Computed values

[r2SCAN] CaAlCl₅ in C2/c, at the lattice parameters of CaTiCl₅: calculated band gap = 4.25 eV
[evGW0@r2SCAN] Ta₂Se₅ in C2/c (remark: doubtful): calculated band gap = 0.52 eV
[r2SCAN] Mo₂C in I4/mcm: calculated band gap = 0.00 eV; vs experiment: Mo2C (hexagonal, L'3 type, P63/mmc): band gap 0 eV (a metal, no gap)
[MS-B86bl] MgMnSe₂ in P4/mmm, at p = 10 GPa (remark: not the ground state): calculated band gap = 0.00 eV
[HSE06] HfMo₂S₈ in C2/m: calculated band gap = 0.00 eV
[r2SCAN] TiVGe₂ in Pmm2, under biaxial strain of +3% in the (100) plane: calculated band gap = 0.00 eV
[PBEsol] Ti₃Nb₂V₂N₇ in R3m: calculated band gap = 0.00 eV
[r2SCANh] LaInS₂ in R3̄m, at p = 1.5 GPa: calculated band gap = 2.11 eV
[mBJ] ordered ZnSe₀.₂Te₀.₈ in Cm, +3% axial strain along [001] at fixed cross-section: calculated band gap = 2.13 eV
[TASK] Ir₂BiAsS₂ in P2₁: calculated band gap = 1.33 eV
[LDA] beta-Li₃PO₄, uniaxial strain ε = -2% along [100]: calculated band gap = 5.97 eV; vs experiment: unstrained Li3PO4 (γ, Pnma): band gap 8.0 eV (single crystal)
[r2SCAN-L] LiO₂Br in P4₂/ncm, under biaxial strain of +1.2% in the (001) plane: calculated band gap = 1.85 eV